Relaxed structures from a DFT study of Ti substituting for Al at the Σ11 (113)[1-10] symmetric tilt grain boundary in L12 Al3Sc

They can include metastable forms and reference structures, such as a clean host or a free molecule. Learned potentials proposed many of the starting structures, and made any amorphous part.

A periodic cell (Al131Sc44Ti, net moment 1.3 μB), relaxed in r2SCAN with the first 24 atoms held:
176
Lattice="11.5587 0 0 -2.8897 9.5839 0 0 0 27.6791" pbc="T T T"
Al 4.335 4.705 0
Al 10.114 4.705 0
Sc 1.445 4.833 0
Sc 7.224 4.833 0
Al 0.033 9.565 0
Al 2.856 9.565 0
Al 5.812 9.565 0
Al 8.636 9.565 0
Al -0.01 2.573 1.354
Al 2.9 2.573 1.354
Al 5.769 2.573 1.354
Al 8.679 2.573 1.354
Al 1.445 7.404 1.386
Al 7.224 7.404 1.386
Sc -1.445 7.397 1.471
Sc 4.335 7.397 1.471
Sc -1.445 7.397 26.208
Sc 4.335 7.397 26.208
Al -0.01 2.573 26.325
Al 2.9 2.573 26.325
Al 5.769 2.573 26.325
Al 8.679 2.573 26.325
Al 1.445 7.404 26.293
Al 7.224 7.404 26.293
Sc 4.333 0.414 2.613
Sc 10.115 0.413 2.613
Al 1.445 0.466 2.56
Al 7.224 0.468 2.558
Al 0.008 5.191 2.554
Al 2.881 5.192 2.551
Al 5.788 5.192 2.551
Al 8.662 5.191 2.554
Sc 1.446 3.053 3.835
Al 4.335 3.052 3.808
Sc 7.224 3.053 3.835
Al 10.115 3.05 3.811
Al 5.784 7.846 3.85
Al 0.002 7.847 3.851
Al 2.886 7.848 3.851
Al 8.667 7.847 3.851
Sc -1.444 5.662 5.04
Sc 4.335 5.665 5.032
Al 0.004 0.877 5.066
Al 2.886 0.877 5.068
Al 5.781 0.878 5.066
Al 8.666 0.879 5.066
Al 1.449 5.669 5.059
Al 7.221 5.67 5.057
Al -0.003 3.492 6.303
Al 2.889 3.503 6.303
Al 5.779 3.505 6.301
Al 8.675 3.494 6.301
Al -1.445 8.277 6.311
Sc 1.443 8.282 6.3
Al 4.335 8.279 6.309
Sc 7.226 8.285 6.3
Sc 1.446 1.315 7.535
Al 4.336 1.301 7.526
Sc 7.223 1.322 7.528
Al 10.111 1.312 7.531
Al 0.003 6.095 7.528
Al 8.664 6.095 7.528
Al 2.92 6.114 7.577
Al 5.749 6.116 7.577
Al 1.446 3.922 8.795
Sc 4.333 3.892 8.785
Al 7.222 3.926 8.793
Sc 10.114 3.931 8.8
Al 0.005 8.72 8.767
Al 2.911 8.684 8.781
Al 5.757 8.687 8.781
Al 8.664 8.722 8.768
Al 0.002 1.742 9.987
Al 2.88 1.743 9.996
Al 5.782 1.741 9.988
Al 8.673 1.741 9.98
Al -1.445 6.537 10.034
Sc 1.399 6.536 10.01
Sc 7.269 6.537 10.01
Ti 4.334 6.54 10.093
Sc -1.446 9.17 11.228
Al 0.005 4.385 11.298
Al 2.883 4.409 11.287
Al 5.785 4.412 11.289
Al 8.664 4.39 11.3
Al 1.448 9.114 11.283
Al 7.222 9.118 11.278
Sc 4.336 9.215 11.255
Al 1.445 2.186 12.446
Sc 4.335 2.169 12.379
Sc 10.115 2.177 12.374
Al 7.226 2.209 12.453
Al -0.004 7.009 12.504
Al 2.888 6.99 12.477
Al 5.78 6.994 12.476
Al 8.672 7.011 12.502
Al 5.804 0.018 13.848
Al 8.644 0.021 13.847
Al 0.037 0.014 13.853
Al 2.846 0.012 13.851
Sc 1.432 4.742 13.86
Sc 7.236 4.752 13.864
Al -1.445 4.874 13.852
Al 4.333 4.866 13.851
Al 1.44 2.17 15.22
Al 7.219 2.176 15.222
Al -0.016 7.011 15.203
Al 2.897 7.005 15.181
Al 5.767 7.007 15.181
Al 8.684 7.013 15.203
Sc 4.33 2.177 15.318
Sc 10.109 2.188 15.316
Al 0.007 4.389 16.401
Al 2.885 4.39 16.398
Al 5.779 4.39 16.397
Al 8.659 4.392 16.402
Al 1.442 9.114 16.399
Al 7.223 9.117 16.396
Sc -1.446 9.174 16.47
Sc 4.332 9.17 16.457
Al 4.333 6.532 17.646
Al -0.002 1.739 17.698
Al 2.885 1.74 17.698
Al 5.782 1.74 17.696
Al 8.663 1.739 17.697
Al -1.446 6.534 17.655
Sc 1.446 6.534 17.674
Sc 7.22 6.535 17.673
Al 1.443 3.92 18.896
Sc 4.333 3.924 18.888
Al 7.222 3.919 18.895
Sc 10.112 3.923 18.884
Al 0.001 8.707 18.913
Al 2.886 8.707 18.908
Al 5.779 8.707 18.908
Al 8.664 8.708 18.912
Sc 1.444 1.304 20.148
Sc 7.222 1.304 20.148
Al -0.003 6.091 20.147
Al 2.89 6.091 20.147
Al 5.776 6.091 20.146
Al 8.67 6.092 20.147
Al 4.334 1.312 20.157
Al 10.112 1.312 20.155
Al -0.003 3.49 21.378
Al 2.89 3.49 21.379
Al 5.777 3.49 21.378
Al 8.67 3.49 21.377
Al -1.446 8.269 21.367
Sc 1.444 8.276 21.375
Al 4.333 8.269 21.367
Sc 7.222 8.276 21.374
Al 0.002 0.873 22.613
Al 2.887 0.873 22.613
Al 5.782 0.872 22.612
Al 8.666 0.872 22.612
Sc -1.446 5.658 22.642
Al 1.443 5.663 22.63
Sc 4.333 5.658 22.642
Al 7.224 5.664 22.63
Sc 1.444 3.047 23.846
Sc 7.224 3.046 23.845
Al 0.002 7.843 23.827
Al 2.887 7.842 23.828
Al 5.782 7.843 23.828
Al 8.666 7.842 23.828
Al 4.334 3.047 23.872
Al 10.114 3.047 23.871
Sc 4.335 0.41 25.064
Sc 10.114 0.411 25.065
Al 1.445 0.467 25.125
Al 7.224 0.465 25.124
Al 0.008 5.188 25.126
Al 2.88 5.189 25.128
Al 5.787 5.188 25.127
Al 8.66 5.19 25.127

A periodic cell (Al131Sc44Ti, net moment 1.6 μB), relaxed in r2SCAN with the first 24 atoms held:
176
Lattice="11.5587 0 0 -2.8897 9.5839 0 0 0 27.6791" pbc="T T T"
Al 4.335 4.705 0
Al 10.114 4.705 0
Sc 1.445 4.833 0
Sc 7.224 4.833 0
Al 0.033 9.565 0
Al 2.856 9.565 0
Al 5.812 9.565 0
Al 8.636 9.565 0
Al -0.01 2.573 1.354
Al 2.9 2.573 1.354
Al 5.769 2.573 1.354
Al 8.679 2.573 1.354
Al 1.445 7.404 1.386
Al 7.224 7.404 1.386
Sc -1.445 7.397 1.471
Sc 4.335 7.397 1.471
Sc -1.445 7.397 26.208
Sc 4.335 7.397 26.208
Al -0.01 2.573 26.325
Al 2.9 2.573 26.325
Al 5.769 2.573 26.325
Al 8.679 2.573 26.325
Al 1.445 7.404 26.293
Al 7.224 7.404 26.293
Sc 4.334 0.414 2.614
Sc 10.114 0.413 2.614
Al 1.445 0.467 2.558
Al 7.224 0.467 2.558
Al 0.008 5.192 2.554
Al 2.883 5.191 2.554
Al 5.788 5.192 2.554
Al 8.662 5.192 2.553
Sc 1.446 3.051 3.833
Al 4.335 3.053 3.811
Sc 7.225 3.052 3.834
Al 10.115 3.054 3.809
Al 0.003 7.849 3.852
Al 2.887 7.848 3.853
Al 5.783 7.849 3.853
Al 8.666 7.85 3.853
Sc -1.445 5.669 5.042
Sc 4.337 5.668 5.043
Al 0.003 0.881 5.067
Al 2.888 0.881 5.067
Al 5.781 0.882 5.066
Al 8.666 0.881 5.068
Al 1.446 5.671 5.051
Al 7.225 5.673 5.051
Al -0.001 3.499 6.301
Al 2.893 3.498 6.301
Al 5.779 3.499 6.303
Al 8.671 3.5 6.304
Al -1.448 8.283 6.319
Sc 1.446 8.287 6.305
Al 4.339 8.281 6.32
Sc 7.224 8.291 6.307
Sc 1.447 1.318 7.527
Al 4.335 1.322 7.523
Sc 7.224 1.315 7.527
Al 10.115 1.328 7.525
Al 0.001 6.103 7.531
Al 2.89 6.1 7.533
Al 5.778 6.11 7.539
Al 8.671 6.114 7.537
Al 1.444 3.921 8.79
Sc 4.336 3.939 8.797
Al 7.227 3.915 8.787
Sc 10.114 3.95 8.79
Al -0.001 8.719 8.766
Al 2.892 8.718 8.767
Al 5.814 8.745 8.82
Al 8.637 8.746 8.82
Al -0.024 1.724 10.002
Al 8.695 1.723 10.002
Al 2.886 1.752 9.98
Al 5.787 1.751 9.978
Al -1.448 6.545 10.035
Sc 1.446 6.539 10
Al 4.338 6.54 10.04
Sc 7.224 6.523 10.004
Sc -1.398 9.169 11.23
Sc 4.289 9.171 11.228
Al 0.021 4.396 11.268
Al 2.887 4.395 11.281
Al 5.777 4.399 11.294
Al 8.657 4.4 11.282
Al 1.446 9.118 11.269
Ti 7.222 9.174 11.38
Al 1.455 2.183 12.432
Sc 4.338 2.182 12.368
Al 7.225 2.176 12.438
Sc 10.12 2.264 12.422
Al -0.001 7 12.489
Al 2.895 6.995 12.489
Al 5.783 7.015 12.49
Al 8.664 7.017 12.491
Al 2.864 0.019 13.842
Al 5.801 0.018 13.845
Sc 1.442 4.743 13.835
Al -1.447 4.903 13.847
Al 4.336 4.881 13.833
Al -2.851 9.564 13.848
Al 5.739 9.562 13.848
Sc 7.227 4.716 13.851
Al 1.435 2.169 15.206
Al 7.221 2.162 15.212
Al -0.007 6.999 15.194
Al 2.894 6.998 15.192
Al 5.768 6.978 15.207
Al 8.676 6.98 15.21
Sc 4.328 2.187 15.318
Sc 10.108 2.186 15.332
Al 0.006 4.386 16.399
Al 2.874 4.387 16.394
Al 5.786 4.383 16.395
Al 8.661 4.386 16.402
Al 1.443 9.11 16.394
Al 7.221 9.111 16.396
Sc -1.451 9.166 16.446
Sc 4.337 9.165 16.449
Al 4.331 6.528 17.648
Al 0.001 1.736 17.696
Al 2.882 1.733 17.693
Al 5.78 1.73 17.694
Al 8.664 1.731 17.699
Al -1.445 6.531 17.652
Sc 1.443 6.529 17.679
Sc 7.223 6.526 17.687
Al 1.442 3.914 18.891
Sc 4.333 3.918 18.877
Al 7.223 3.913 18.895
Sc 10.111 3.921 18.884
Al -0.001 8.705 18.904
Al 2.885 8.705 18.904
Al 5.78 8.704 18.908
Al 8.665 8.706 18.908
Sc 1.444 1.301 20.147
Al 4.333 1.308 20.15
Sc 7.223 1.3 20.147
Al -0.003 6.088 20.145
Al 2.889 6.087 20.145
Al 5.776 6.086 20.146
Al 8.669 6.088 20.148
Al 10.113 1.308 20.154
Al -0.002 3.487 21.376
Al 2.89 3.487 21.375
Al 5.777 3.487 21.375
Al 8.669 3.486 21.377
Al -1.446 8.267 21.366
Sc 1.444 8.273 21.372
Al 4.333 8.266 21.366
Sc 7.222 8.273 21.373
Al 0.002 0.87 22.611
Al 2.886 0.87 22.61
Al 5.782 0.87 22.61
Al 8.666 0.87 22.611
Sc -1.446 5.656 22.638
Al 1.444 5.661 22.63
Sc 4.333 5.655 22.638
Al 7.223 5.661 22.631
Sc 1.445 3.044 23.844
Sc 7.223 3.044 23.845
Al 0.002 7.841 23.826
Al 2.887 7.84 23.827
Al 5.781 7.841 23.826
Al 8.666 7.84 23.827
Al 4.334 3.046 23.87
Al 10.113 3.046 23.869
Sc 4.334 0.41 25.062
Sc 10.114 0.41 25.063
Al 1.444 0.465 25.122
Al 7.224 0.465 25.122
Al 0.008 5.188 25.125
Al 2.88 5.189 25.126
Al 5.787 5.187 25.125
Al 8.66 5.189 25.125

A periodic cell (Al131Sc44Ti, net moment 1.5 μB), relaxed in r2SCAN with the first 24 atoms held:
176
Lattice="11.5587 0 0 -2.8897 9.5839 0 0 0 27.6791" pbc="T T T"
Al 4.335 4.705 0
Al 10.114 4.705 0
Sc 1.445 4.833 0
Sc 7.224 4.833 0
Al 0.033 9.565 0
Al 2.856 9.565 0
Al 5.812 9.565 0
Al 8.636 9.565 0
Al -0.01 2.573 1.354
Al 2.9 2.573 1.354
Al 5.769 2.573 1.354
Al 8.679 2.573 1.354
Al 1.445 7.404 1.386
Al 7.224 7.404 1.386
Sc -1.445 7.397 1.471
Sc 4.335 7.397 1.471
Sc -1.445 7.397 26.208
Sc 4.335 7.397 26.208
Al -0.01 2.573 26.325
Al 2.9 2.573 26.325
Al 5.769 2.573 26.325
Al 8.679 2.573 26.325
Al 1.445 7.404 26.293
Al 7.224 7.404 26.293
Sc 4.335 0.413 2.614
Sc 10.115 0.413 2.615
Al 1.446 0.467 2.558
Al 7.225 0.467 2.556
Al 0.011 5.192 2.552
Al 2.884 5.192 2.554
Al 5.789 5.191 2.555
Al 8.664 5.192 2.553
Sc 1.448 3.052 3.835
Al 4.338 3.053 3.809
Sc 7.228 3.05 3.831
Al 10.118 3.052 3.808
Al 0.006 7.847 3.85
Al 2.89 7.848 3.851
Al 5.785 7.847 3.85
Al 8.669 7.848 3.852
Sc -1.438 5.665 5.037
Al 1.45 5.673 5.047
Sc 4.34 5.666 5.042
Al 7.23 5.67 5.05
Al 0.007 0.879 5.066
Al 2.891 0.881 5.068
Al 5.785 0.882 5.063
Al 8.67 0.879 5.067
Al 0.005 3.499 6.302
Al 2.898 3.499 6.303
Al 5.784 3.498 6.3
Al 8.676 3.498 6.299
Al -1.438 8.28 6.31
Sc 1.452 8.288 6.303
Al 4.341 8.283 6.306
Sc 7.23 8.285 6.305
Sc 1.451 1.319 7.534
Al 4.341 1.327 7.518
Sc 7.228 1.314 7.529
Al 10.119 1.323 7.524
Al 0.005 6.103 7.527
Al 2.905 6.106 7.535
Al 5.783 6.103 7.536
Al 8.681 6.1 7.526
Al 1.457 3.93 8.794
Sc 4.342 3.937 8.793
Al 7.235 3.928 8.782
Sc 10.125 3.94 8.795
Al 0.009 8.733 8.771
Al 2.894 8.727 8.762
Al 5.786 8.713 8.767
Al 8.671 8.724 8.768
Al 0.002 1.75 9.979
Al 2.893 1.756 9.989
Al 5.778 1.758 9.98
Al 8.678 1.759 9.975
Sc 7.245 6.54 9.992
Al -1.436 6.55 10.028
Sc 1.449 6.559 9.975
Al 4.324 6.555 10.087
Sc -1.458 9.193 11.214
Sc 4.342 9.207 11.209
Al 0.022 4.415 11.286
Al 5.801 4.399 11.275
Al 8.674 4.401 11.279
Al 2.898 4.458 11.314
Al 1.452 9.124 11.289
Al 7.232 9.122 11.277
Al 1.457 2.194 12.435
Sc 4.337 2.217 12.366
Al 7.23 2.2 12.445
Sc 10.124 2.193 12.365
Al 5.766 6.991 12.45
Al 0.008 7.015 12.467
Al 8.686 7.014 12.484
Ti 2.889 7.069 12.596
Al 0.029 0.018 13.834
Al 2.85 0.014 13.826
Al 8.615 0.013 13.811
Al 5.755 0.059 13.835
Sc 7.236 4.752 13.84
Al -1.444 4.888 13.836
Al 4.32 4.899 13.814
Sc 1.442 4.726 13.874
Al 1.422 2.163 15.224
Al 7.199 2.175 15.21
Al 0.013 7.011 15.176
Al 5.753 7.001 15.154
Al 8.678 7.007 15.189
Sc 4.312 2.189 15.309
Sc 10.095 2.19 15.308
Al 2.857 6.955 15.273
Al -0.004 4.392 16.4
Al 2.864 4.368 16.436
Al 5.761 4.398 16.379
Al 8.648 4.396 16.392
Al 1.428 9.121 16.418
Al 7.206 9.112 16.385
Sc -1.453 9.164 16.449
Sc 4.312 9.166 16.439
Al -1.459 6.535 17.65
Al 4.319 6.529 17.647
Al -0.01 1.733 17.691
Al 2.877 1.732 17.699
Al 5.769 1.738 17.694
Al 8.651 1.733 17.686
Sc 1.428 6.532 17.706
Sc 7.21 6.532 17.668
Al 1.437 3.912 18.901
Sc 4.331 3.919 18.896
Al 7.215 3.917 18.89
Sc 10.104 3.922 18.878
Al -0.01 8.71 18.913
Al 2.878 8.713 18.915
Al 5.767 8.705 18.898
Al 8.653 8.708 18.903
Sc 1.435 1.302 20.149
Sc 7.218 1.305 20.147
Al 10.106 1.309 20.15
Al 5.774 6.088 20.146
Al 8.664 6.091 20.143
Al 4.327 1.309 20.158
Al -0.011 6.088 20.153
Al 2.886 6.09 20.152
Al -0.011 3.487 21.378
Al 2.884 3.486 21.38
Al 5.772 3.486 21.38
Al 8.663 3.49 21.374
Al -1.454 8.268 21.368
Sc 1.437 8.274 21.379
Al 4.327 8.27 21.366
Sc 7.216 8.275 21.37
Al -0.002 0.87 22.612
Al 2.882 0.871 22.613
Al 5.778 0.871 22.614
Al 8.662 0.872 22.61
Sc -1.451 5.657 22.64
Al 1.439 5.661 22.633
Sc 4.33 5.656 22.639
Al 7.219 5.662 22.629
Sc 1.441 3.044 23.846
Sc 7.222 3.045 23.845
Al -0.002 7.841 23.828
Al 2.885 7.842 23.828
Al 5.779 7.841 23.827
Al 8.662 7.84 23.827
Al 4.332 3.046 23.871
Al 10.11 3.046 23.87
Sc 4.332 0.41 25.065
Sc 10.111 0.41 25.063
Al 1.442 0.464 25.123
Al 7.222 0.465 25.122
Al 0.006 5.187 25.126
Al 2.879 5.189 25.127
Al 5.785 5.188 25.125
Al 8.658 5.189 25.126

A periodic cell (Al131Sc44Ti, net moment 2.3 μB), relaxed in r2SCAN with the first 24 atoms held:
176
Lattice="11.5587 0 0 -2.8897 9.5839 0 0 0 27.6791" pbc="T T T"
Al 4.335 4.705 0
Al 10.114 4.705 0
Sc 1.445 4.833 0
Sc 7.224 4.833 0
Al 0.033 9.565 0
Al 2.856 9.565 0
Al 5.812 9.565 0
Al 8.636 9.565 0
Al -0.01 2.573 1.354
Al 2.9 2.573 1.354
Al 5.769 2.573 1.354
Al 8.679 2.573 1.354
Al 1.445 7.404 1.386
Al 7.224 7.404 1.386
Sc -1.445 7.397 1.471
Sc 4.335 7.397 1.471
Sc -1.445 7.397 26.208
Sc 4.335 7.397 26.208
Al -0.01 2.573 26.325
Al 2.9 2.573 26.325
Al 5.769 2.573 26.325
Al 8.679 2.573 26.325
Al 1.445 7.404 26.293
Al 7.224 7.404 26.293
Sc 4.329 0.412 2.616
Sc 10.111 0.412 2.611
Al 1.443 0.465 2.558
Al 7.221 0.467 2.559
Al 0.006 5.189 2.553
Al 2.88 5.19 2.555
Al 5.784 5.189 2.554
Al 8.659 5.19 2.554
Sc 1.441 3.045 3.835
Sc 7.218 3.049 3.841
Al 10.109 3.05 3.809
Al 4.329 3.05 3.806
Al -0.002 7.843 3.851
Al 2.883 7.844 3.85
Al 5.779 7.845 3.853
Al 8.662 7.845 3.852
Sc -1.449 5.661 5.041
Al 1.441 5.667 5.049
Sc 4.332 5.659 5.044
Al 7.221 5.672 5.05
Al -0.005 0.873 5.066
Al 2.883 0.877 5.071
Al 5.771 0.875 5.067
Al 8.666 0.876 5.058
Al -0.007 3.495 6.303
Al 2.884 3.488 6.302
Al 5.772 3.494 6.316
Al 8.669 3.501 6.308
Al -1.454 8.274 6.311
Sc 1.434 8.279 6.298
Al 4.325 8.271 6.314
Sc 7.216 8.284 6.309
Sc 1.426 1.309 7.527
Sc 7.237 1.306 7.506
Al 10.109 1.321 7.533
Al -0.009 6.1 7.532
Al 2.88 6.115 7.53
Al 5.782 6.103 7.534
Al 8.661 6.096 7.536
Al 4.333 1.316 7.561
Al 1.43 3.921 8.787
Al 7.211 3.912 8.814
Sc 10.116 3.94 8.799
Sc 4.306 3.97 8.782
Al -0.008 8.716 8.768
Al 2.871 8.745 8.786
Al 5.773 8.726 8.776
Al 8.664 8.719 8.769
Al 2.901 1.749 9.985
Al -0.005 1.752 9.989
Ti 5.759 1.759 10.006
Al 8.632 1.766 9.998
Al -1.449 6.548 10.028
Sc 1.437 6.537 10.002
Al 4.329 6.55 10.034
Sc 7.224 6.563 10.007
Sc -1.46 9.178 11.222
Sc 4.345 9.158 11.248
Al 0.001 4.407 11.288
Al 2.872 4.406 11.277
Al 5.799 4.381 11.265
Al 8.665 4.414 11.291
Al 7.222 9.14 11.284
Al 1.454 9.152 11.25
Al 1.429 2.19 12.438
Sc 4.307 2.208 12.405
Al 7.208 2.203 12.422
Sc 10.111 2.207 12.388
Al 0.001 7.032 12.481
Al 2.881 7.028 12.496
Al 5.781 7.001 12.489
Al 8.679 7.027 12.492
Al 0.037 0.025 13.845
Al 2.858 0.013 13.839
Al 8.643 0.026 13.847
Sc 1.456 4.759 13.838
Al -1.432 4.896 13.849
Al 4.349 4.902 13.844
Al 5.815 0.008 13.851
Sc 7.244 4.772 13.854
Al 1.465 2.182 15.212
Al 7.239 2.179 15.198
Al 0.004 7.019 15.19
Al 2.911 7.011 15.205
Al 5.78 7.024 15.194
Al 8.69 7.021 15.198
Sc 4.353 2.185 15.32
Sc 10.133 2.198 15.32
Al 0.024 4.4 16.395
Al 2.894 4.397 16.396
Al 5.8 4.398 16.396
Al 8.672 4.399 16.396
Al 1.459 9.122 16.406
Al 7.237 9.128 16.407
Sc -1.433 9.18 16.458
Sc 4.347 9.176 16.466
Al 0.017 1.746 17.696
Al 2.897 1.744 17.695
Al 5.795 1.746 17.695
Al 8.678 1.744 17.694
Al -1.434 6.543 17.652
Sc 1.454 6.539 17.679
Al 4.346 6.539 17.652
Sc 7.235 6.542 17.675
Al 1.455 3.924 18.894
Sc 4.345 3.929 18.882
Al 7.234 3.925 18.893
Sc 10.124 3.93 18.879
Al 0.01 8.712 18.911
Al 2.896 8.713 18.911
Al 5.79 8.712 18.912
Al 8.675 8.714 18.911
Sc 1.455 1.309 20.148
Sc 7.233 1.308 20.146
Al 0.007 6.096 20.145
Al 2.899 6.095 20.147
Al 5.787 6.096 20.146
Al 8.68 6.097 20.145
Al 4.344 1.316 20.155
Al 10.123 1.315 20.152
Al 0.005 3.494 21.375
Al 2.898 3.493 21.376
Al 5.784 3.493 21.375
Al 8.678 3.493 21.375
Al -1.439 8.273 21.367
Sc 1.451 8.279 21.375
Al 4.341 8.273 21.369
Sc 7.23 8.279 21.376
Al 0.009 0.875 22.611
Al 2.893 0.875 22.612
Al 5.788 0.874 22.612
Al 8.671 0.875 22.612
Sc -1.44 5.661 22.639
Al 1.45 5.666 22.631
Sc 4.34 5.66 22.64
Al 7.23 5.666 22.63
Sc 1.448 3.048 23.844
Sc 7.227 3.048 23.844
Al 0.006 7.844 23.827
Al 2.89 7.843 23.827
Al 5.785 7.845 23.828
Al 8.67 7.843 23.827
Al 4.337 3.049 23.87
Al 10.117 3.05 23.871
Sc 4.337 0.411 25.063
Sc 10.116 0.411 25.063
Al 1.448 0.467 25.122
Al 7.226 0.466 25.123
Al 0.01 5.189 25.126
Al 2.884 5.189 25.126
Al 5.789 5.189 25.126
Al 8.662 5.191 25.126

A slab (Al131Sc44Ti), relaxed in r2SCAN with the first 24 atoms held:
176
Lattice="11.5587 0 0 -2.8897 9.5839 0 0 0 39.16" pbc="T T F"
Sc -1.445 7.403 18.724
Sc 4.334 7.403 18.724
Al -0.007 2.579 18.839
Al 2.896 2.579 18.839
Al 5.773 2.579 18.839
Al 8.675 2.579 18.839
Al 1.444 7.412 18.81
Al 7.224 7.412 18.81
Al 4.334 4.71 20.189
Al 10.114 4.71 20.189
Sc 1.444 4.84 20.193
Sc 7.224 4.84 20.193
Al 0.034 9.574 20.193
Al 2.855 9.574 20.193
Al 5.814 9.574 20.193
Al 8.635 9.574 20.193
Al -0.008 2.581 21.546
Al 2.897 2.581 21.546
Al 5.772 2.581 21.546
Al 8.677 2.581 21.546
Al 1.444 7.412 21.581
Al 7.224 7.412 21.581
Sc -1.445 7.401 21.663
Sc 4.334 7.401 21.663
Sc 1.446 4.729 6.497
Sc 7.225 4.729 6.497
Al -1.443 4.984 6.55
Al 4.336 4.984 6.55
Al 0.082 9.555 6.591
Al 2.809 9.557 6.59
Al 5.861 9.556 6.591
Al 8.589 9.557 6.59
Al 1.445 2.104 7.559
Al 7.225 2.104 7.559
Al 0.026 6.992 7.623
Al 2.866 6.992 7.622
Al 5.806 6.992 7.623
Al 8.645 6.992 7.622
Sc 4.335 2.244 7.659
Sc 10.115 2.244 7.659
Al 0 4.364 8.936
Al 2.891 4.365 8.938
Al 5.779 4.364 8.936
Al 8.67 4.365 8.938
Sc -1.444 9.122 8.988
Sc 4.335 9.122 8.988
Al 1.446 9.155 8.992
Al 7.225 9.154 8.992
Al 2.878 1.759 10.15
Al 8.658 1.759 10.15
Al -1.444 6.513 10.123
Al 4.335 6.513 10.123
Al 0.013 1.759 10.151
Al 5.792 1.759 10.151
Sc 1.446 6.52 10.217
Sc 7.225 6.52 10.217
Al 1.446 3.928 11.433
Sc 4.335 3.929 11.42
Al 7.225 3.928 11.433
Sc 10.115 3.928 11.42
Al -0.004 8.705 11.429
Al 2.897 8.706 11.429
Al 5.775 8.706 11.429
Al 8.676 8.706 11.429
Sc 1.445 1.319 12.645
Al 4.335 1.313 12.641
Sc 7.225 1.319 12.645
Al 10.114 1.313 12.64
Al -0.005 6.099 12.666
Al 2.896 6.099 12.666
Al 5.774 6.099 12.666
Al 8.676 6.099 12.666
Al -0.003 3.492 13.894
Al 2.894 3.492 13.894
Al 5.776 3.492 13.894
Al 8.674 3.491 13.894
Al -1.444 8.283 13.896
Sc 1.445 8.288 13.886
Al 4.335 8.283 13.896
Sc 7.224 8.287 13.886
Al 0.002 0.883 15.119
Al 2.887 0.883 15.12
Al 5.781 0.883 15.12
Al 8.667 0.883 15.119
Al 1.445 5.669 15.141
Al 7.225 5.67 15.141
Sc -1.444 5.663 15.163
Sc 4.335 5.663 15.163
Al 0.002 7.85 16.343
Al 2.887 7.85 16.343
Al 5.782 7.85 16.343
Al 8.666 7.85 16.343
Sc 1.445 3.052 16.357
Al 4.335 3.052 16.386
Sc 7.225 3.052 16.358
Al 10.114 3.052 16.385
Sc 4.334 0.418 17.575
Sc 10.113 0.419 17.576
Al 1.445 0.471 17.635
Al 7.224 0.47 17.634
Al 0.01 5.195 17.64
Al 2.88 5.196 17.642
Al 5.789 5.196 17.641
Al 8.659 5.196 17.641
Al 0.01 5.197 22.746
Al 2.88 5.2 22.747
Al 5.788 5.197 22.748
Al 8.658 5.197 22.747
Sc 4.334 0.422 22.807
Sc 10.114 0.418 22.804
Al 1.445 0.47 22.756
Al 7.224 0.47 22.754
Al 10.115 3.049 24.006
Sc 1.446 3.056 24.02
Al 4.334 3.056 24.01
Sc 7.223 3.053 24.023
Al 0.002 7.855 24.049
Al 5.782 7.85 24.05
Al 8.666 7.853 24.049
Al 2.886 7.852 24.05
Sc -1.445 5.663 25.226
Al 1.45 5.671 25.244
Sc 4.334 5.67 25.238
Al 7.219 5.671 25.244
Al 0.003 0.877 25.259
Al 2.888 0.881 25.263
Al 5.78 0.881 25.267
Al 8.667 0.878 25.263
Al 0 3.484 26.484
Al 2.883 3.503 26.494
Al 5.786 3.505 26.497
Al 8.671 3.485 26.486
Al -1.445 8.279 26.51
Sc 1.452 8.285 26.51
Al 4.334 8.279 26.528
Sc 7.216 8.284 26.511
Sc 1.445 1.319 27.729
Al 4.339 1.298 27.727
Sc 7.225 1.316 27.732
Al 10.109 1.303 27.73
Al 0.011 6.081 27.704
Al 8.66 6.081 27.703
Al 2.93 6.111 27.795
Al 5.737 6.112 27.795
Sc 4.334 3.883 28.947
Sc 10.114 3.902 28.936
Al 1.442 3.893 29.023
Al 7.228 3.895 29.022
Al 0.012 8.727 28.975
Al 2.93 8.673 29.042
Al 5.737 8.675 29.044
Al 8.659 8.728 28.978
Sc 7.29 6.499 30.148
Al 0.003 1.742 30.211
Al 2.883 1.74 30.221
Al 5.788 1.736 30.222
Al 8.665 1.738 30.214
Al -1.446 6.524 30.19
Sc 1.376 6.494 30.154
Ti 4.332 6.504 30.447
Al -0.03 4.351 31.539
Al 2.895 4.356 31.504
Al 5.766 4.375 31.505
Al 8.712 4.371 31.534
Al 1.433 9.074 31.518
Al 7.238 9.093 31.511
Sc -1.444 9.185 31.45
Sc 4.334 9.271 31.616
Al 1.453 2.351 32.602
Al 7.217 2.431 32.621
Al -0.056 6.922 32.64
Al 8.714 6.937 32.642
Sc 4.347 2.055 32.672
Sc 10.104 2.078 32.659
Al 2.791 6.962 32.659
Al 5.881 6.974 32.656
